First-principles data

Compound, Space group, System, Functional, Remark, Result
wurtzite beryllium monoxide, "P6_3mc, No. 186", "vacancy-vacancy pair (V(Be)–V(O)), charge 0, atom: O with 3 Be at 1.54 to 1.56 Å, 1.8 Å from the defect", r²SCAN ΔSCF, such values missed their lab check, "O 1s core-level shift (CLS) referenced to the ideal bulk crystal -1.73 eV; O 1s BE shift due to initial-state effects, relative to the perfect lattice -1.80 eV; final-state relaxation contribution to the O 1s BE shift from the perfect-lattice value 0.07 eV"
surface reaction CHC(C)O_ads → CCO_ads + CH_ads over Cu(111), -, -, RPBE//rev-vdW-DF2, "a lower path, on which other bonds change too, may exist", "E_TS − E_IS, with the adsorbed reactant as initial state 0.56 eV"
"elementary step C2H5* → C2H4* + H* on CoSi(100) (Co/Si termination, Si precoverage 15.4 nm⁻²)", -, slab area 1.17 × 10⁻¹⁴ cm² per cell, RPBE//rev-vdW-DF2, "not checked against measurements; the surface itself rearranges; the layer rearranges into a higher form than its reference, and a lower one may exist", reaction energy with each species adsorbed separately 0.02 eV
acac transfer from adsorbed Al(acac)I2 to the Al/Ir-terminated IrAl(110) surface to leave adsorbed AlI2, -, acac: acetylacetonate, RPBE//rev-vdW-DF2, this method puts whole depositions too far uphill, reaction energy with each species adsorbed separately 0.39 eV
wurtzite aluminium nitride, -, "Mg-Si pair (Mg(Al)–Si(Al)), most stable geometry for each charge state", DD-r²SCAN, not checked against measurements, "lowest eigenvalue of the elastic dipole tensor in charge state 0 (positive for lattice expansion) 0.5 eV; intermediate eigenvalue of the elastic dipole tensor in charge state 0 (positive for lattice expansion) 1.1 eV; elastic dipole tensor, max. principal value (q = 0, > 0 for expansion) 2.6 eV"
gas-phase protolysis Ru(EtCp)(dmpd) + CH3OH → Ru(CH3O)(dmpd) + EtCpH, -, "EtCpH: 1-ethylcyclopentadiene, dmpd: 2,4-dimethylpentadienyl", ωB97X-D3(BJ), -, length of the reacting Ru–C bond in the first reactant 2.18 Å; Mayer's bond order for the reacting ruthenium-carbon bond in the first-listed reactant 2.23; Hirshfeld partial charge on the Ru atom of the first reactant 0.34 e; separation between the H and O atoms of the second reactant's reacting bond 0.96 Å; H–O Mayer bond order in the second reactant (reacting bond) 0.98
cubic elemental tantalum, "Im-3m, No. 229", "strained along the (111) plane normal, no lateral cell relaxation", RPBE, -, true axial stress σ_t under 18% tensile strain 25.9 GPa; true axial stress σ_t under 21% tensile strain 27.7 GPa; true axial stress σ_t under 24% tensile strain 29.2 GPa
bixbyite diindium trioxide, -, "N at the O position, charge +3, spin 1, about C1 symmetry, nucleus: In with 5 O at 2.09 to 2.19 Å, 3.43 Å from the atom with the most spin", PBEsol on HSE06 geometries, -, quadrupolar coupling constant C_Q of ¹¹⁵In 293 MHz; net spin within the atom's Voronoi cell 0.008 electrons
an O vacancy with added Cl near the interface of amorphous Al2O3 on amorphous InGaZnO4, -, 0.6 Å into the amorphous Al2O3 from interface 1, DFT-HSE06, one site in one model; a lower structure may be missing; not checked against measurements, "energy released on binding a free Cl atom, with the Fermi level at the valence-band maximum of amorphous InGaZnO4 -0.73 eV; energy gain on capture of a free Cl atom (positive if bound), Fermi level at the centre of the a-InGaZnO4 gap 0.58 eV; energy released on binding a free Cl atom, with the Fermi level at the conduction-band minimum of amorphous InGaZnO4 1.89 eV"
a 6-atom Ir cluster on α-cristobalite SiO2(101) with 4.9 NH2 per nm², -, "lowest form found, unreacted with the surface", r²SCAN+rVV10, "this method missed its lab check; may include a change of the surface itself; the surface is metastable, as it has a lower form", "E_b = [n E_adatom/slab − E_cluster/slab − (n − 1) E_slab]/n 1.48 eV; excess energy per atom relative to the bulk metal 3.06 eV; E_bind per atom, free-atom reference (positive = stable) 4.52 eV; energy required to break up into separate 3- and 3-atom clusters on the surface 3.47 eV"
Cu substituted at the Ti position in non-crystalline TiSi, -, mean value over the sites sampled, DFT-r2SCAN, not checked against measurements; a learned potential made the glass; some hops differ from the host atom's; sites were chosen for an easy hop of the host's atom, E_bind to an adjacent Ti vacancy (> 0 for attraction) -0.10 eV
rutile TiO2 with 1 Ti replaced by Sc and 1 O by Cl in a supercell of 8 formula units, -, "lowest-energy configuration found, relaxed to zero stress, space group Cm, parent rutile axes with a ≤ b", PBEsol on r²SCAN+rVV10 geometries, this method missed its lab check, optical dielectric constant along the a axis 6.41; ε_∞ (E ∥ b) 6.35; clamped-ion dielectric constant in the c direction 7.26
bare TiN(100), -, "N atom (in C3H8N; bonded to 2 C, and to Ti of the surface) of the adsorbed product of the step Hf(NEtMe)4 → Hf(NEtMe)3* + NEtMe*, coverage 0.86 per nm²", r²SCAN on r²SCAN+rVV10 geometries, the product may have lower forms; the hole is probably overscreened in this small cell, "q_Bader(N) with the core hole (hole charge included) -1.19 e; screening electrons gained by the adsorbate with the core hole (Bader count, which overstates charge transfer) 0.56"
a-In–Ga–Zn–O with cation ratio In:Ga:Zn = 1:3:2, -, "In atom (neighbours O at 2.10, 2.19, 2.24, 2.26 and 2.60 Å; nearest metal Ga at 2.99 Å; 2.18 Å from the defect) at an O vacancy holding one H (charge 0; as H on metal; the missing O was bonded to 1 In and 3 Ga; nearest metals Ga at 1.7 Å, In at 2.2 Å, Ga at 2.3 Å, Ga at 2.4 Å and Ga at 3.0 Å)", HSE06 on r²SCAN geometries, not checked against measurements; a learned potential made the glass; this method's Ga and In couplings were 30 to 70% too small in two measured radicals; the isotropic part lacks core polarization; this form is never the stable one in HSE06, isotropic hyperfine constant A_iso of ¹¹⁵In 1690 MHz; smallest-magnitude eigenvalue of the In-115 hyperfine matrix 1626 MHz; ¹¹⁵In HFCC (intermediate-magnitude principal component) 1629 MHz; principal ¹¹⁵In hyperfine coupling constant of greatest magnitude 1815 MHz
wurtzite gallium mononitride, -, "Al-N pair (Al(Ga)–N(i)), charge +2, spin 1/2, about C1 symmetry, nucleus: Ga with 4 N at 1.94 to 1.96 Å, 3.95 Å from the atom with the most spin", r²SCAN on HSE06 geometries, -, e²qQ/h for ⁶⁹Ga 5.99 MHz; net spin within the atom's Voronoi cell -0.001 electrons
monoclinic hafnium zirconate, "Pc, No. 7", "Al at the Zr position, polar orthorhombic phase, Hf and Zr in alternate (001) planes, charge +1, spin 1, about C1 symmetry, nucleus: Hf with 7 O at 2.09 to 2.21 Å, 2.17 Å from the atom with the most spin", r²SCAN on HSE06 geometries, "a lower, rearranged state exists; the isotropic part lacks core polarization", isotropic hyperfine coupling constant of ¹⁷⁷Hf -9.89 MHz; b(¹⁷⁷Hf) in A∥ = a + 2b -0.41 MHz
the gas-phase reaction RuCpEt(CO)2 + NH3 → RuEt(NH2)(CO)2 + CpH, -, -, CCSD(T)//PBE0-D3(BJ), not checked against measurements, ΔH_rxn at 298 K 210.8 kJ mol⁻¹
2H-tungsten(IV) sulfide, -, F at the S position, r²SCAN+rVV10, -, "unpaired-electron count n_unp at a net charge of +1 0.0; unpaired-electron count n_unp at a net charge of 0 1; unpaired-electron count n_unp at a net charge of -1 0.0; on-site magnetic moment of F in the 0 charge state, integrated over the PAW sphere 0.05 Bohr magnetons"
amorphous TiO2 with 4.1 OH/nm², -, "reaction O-H* + Ru(EtCp)2 → O-Ru(EtCp)* + EtCpH (Ru(EtCp)2 = bis(ethylcyclopentadienyl)ruthenium) at a full inhibitor layer of aniline (bound by aniline + OH* → C6H6N* + H2O; 2.7 per nm²), at a gas pressure of 10 Pa, in a 1.46 nm² simulation cell", transition-state theory on rev-vdW-DF2//r²SCAN+rVV10, not checked against measurements; one patch of a glass that a learned potential made; with estimated vibrations, log10 of the forward rate constant from the adsorbed state (s⁻¹) at 250 °C -12.0
bare W(110) surface relative to amorphous SiO2 with 4.1 OH nm⁻², -, "initial uptake of HfCl4 after the inhibitor C6H6 (100 Pa; a layer with a one-molecule gap in each cell wherever it stays), gas-phase precursor at a pressure of 10 Pa", transition-state theory on r²SCAN+rVV10 (no better than guessing on published processes), "this method missed its lab check on sticking probabilities; first steps on ideal surfaces, not a film's selectivity; one patch of a glass that a learned potential made; the slab has a lower form; this approach missed its lab check on selectivity; uptake on W(110) may be too high", log10(R_W(110)/R_SiO2) for uptake at 150 °C 0.0; log10(R_W(110)/R_SiO2) for uptake at 250 °C 0.0; log10(R_W(110)/R_SiO2) for uptake at 350 °C 0.0
one tantalum atom on free-standing monolayer 1H-WSe2 with oxygen in place of one selenium of the upper face, -, -, r²SCAN+rVV10, "this method missed its lab check; the highest hop lies on one face, not in the crossing", relative energy of the permeation transition state (reference: isolated atom) -1.40 eV; energy at the through-sheet saddle point with respect to bulk tantalum 6.90 eV; energy at the through-sheet saddle point with respect to an adatom on the defect-free sheet 0.59 eV
reaction GaCl3(C2H4)(g) + e⁻ → GaCl2(C2H4)⁺(g) + Cl(g) + 2e⁻, -, -, r²SCAN-D4//ωB97X-D3(BJ), not checked against measurements, thermodynamic threshold (T = 0 K) 11.26 eV
C, Fd-3m, "Mo on C's site, charge +1, 1 unpaired electron, no free-carrier scattering, 1e20 defects/cm³", r²SCAN + T-matrix and Boltzmann transport, "this method missed its lab check on dopants that give free carriers; leaves out scattering by the defect's spin or reorientation; rough, as its electronic state depends on the k-points", lattice thermal conductivity κ_L at 200 K 437 W/(m·K); lattice thermal conductivity κ_L at 400 K 350 W/(m·K); lattice thermal conductivity κ_L at 600 K 337 W/(m·K)
organosilicate glass (SiCOH) with CH3/Si = 2/3 (Si27C18O45H54 model), -, "one Ne atom, guest in the most stable position of one cell, its centre 2.87 Å from the nearest atom of the empty glass, nearest guest–host pair Ne–H at 2.90 Å", r²SCAN on r²SCAN+rVV10 geometries, not checked against measurements; the glass is a bond-switching model, incorporation energy relative to the isolated gas species (negative if bound) -0.07 eV
hydrogenated amorphous silicon carbonitride (SiCN:H) with 39% H (modelled as Si36N22C28H54), -, "reaction Si-N + HF → Si-F + H-N of one molecule with one Si-N bond, at one 1.77 Å bond picked as typical, with the attacked Si bonded to 1 N and 3 C, and the leaving N to 3 Si at angles of 113° and 119° to the bond", PBE0-D3(BJ) on r²SCAN+rVV10 geometries, the same calculation in r2SCAN+rVV10 missed its lab check on reaction energies; the glass is a bond-switching model, "energy change on reaction, starting from the free gas and the gas-free glass (negative when favoured) 0.11 eV"
the aqueous reaction HF + SiF3(OSi(OSiH3)3) → SiF4 + Si(OH)(OSiH3)3, -, "undissociated molecules at 1 mol/L in pure water, no explicit solvent", DLPNO-CCSD(T)/CBS//B3LYP-D4 plus ωB97M-V/SMD solvation, checked against only a few measurements; the continuum hydrates HF too weakly, ΔG_rxn at 25 °C -17.5 kJ mol⁻¹
Si, Fd-3m, "ordered alloy with B on 1 of 32 Si sites, neutral Si31B cell of symmetry I-43m, in shear on (111) along [11-2], other stresses relaxed", RPBE, not checked against measurements; earlier instabilities weren't tested, ideal shear strength (ISS) taken as the first peak in true stress 7.95 GPa; engineering shear strain at peak shear stress 29.9 %; change in ideal shear strength relative to the pure host 1.8 %
orthorhombic YNiIn2, "Cmcm, No. 63", "relaxed using the r2SCAN functional, a the shortest axis and b the longest", DFT-PBEsol, -, areal ballistic conductance for transport normal to the (001) plane 0.314 ×10¹⁵ S/m²; areal ballistic conductance for transport normal to the (100) plane 0.462 ×10¹⁵ S/m²; areal ballistic conductance for transport normal to the (010) plane 0.327 ×10¹⁵ S/m²; areal ballistic conductance for transport normal to the (110) plane 0.452 ×10¹⁵ S/m²; areal ballistic conductance for transport normal to the (101) plane 0.435 ×10¹⁵ S/m²; areal ballistic conductance for transport normal to the (011) plane 0.354 ×10¹⁵ S/m²
L12 TaRh3, -, -, DFT-r2SCAN, not checked against measurements, "product of bulk resistivity and electron mean free path, ρ₀λ, for constant mean free path 9.98 ×10⁻¹⁶ Ω m²"
the gas-phase oxidative addition RhCp + HI → RhHCpI, -, -, PW6B95-D3(BJ)//ωB97X-D3(BJ), the same calculation in ωB97M-V missed its lab check on transition metals' reaction enthalpies, Δ_rH(298 K) -218.9 kJ mol⁻¹
a-MoO3 with 4.1 OH/nm² (Mo native oxide model), -, "reaction O-H* + MoOF4 → O-MoF4(OH)*, 1.46 nm² of surface per supercell", ωB97M-V//r²SCAN+rVV10, "r2SCAN+rVV10 missed its lab check on barriers; from a constrained structure, not a true saddle; one patch of a glass that a learned potential made", "E_TS − E_IS, with the adsorbed state as initial state (IS) 1.38 eV; TS energy relative to separated reactants 0.47 eV"
SiCl2F(a) → SiClF(a) + Cl(a) on the Si-terminated (112) face of the tetragonal polymorph of WSi2, -, -, optB88-vdW//rev-vdW-DF2, the same calculation in rev-vdW-DF2 missed its lab check; the saddle has no imaginary mode on a rigid slab; the surface itself rearranges, "E_TS − E_IS, with the adsorbed reactant as initial state 0.24 eV"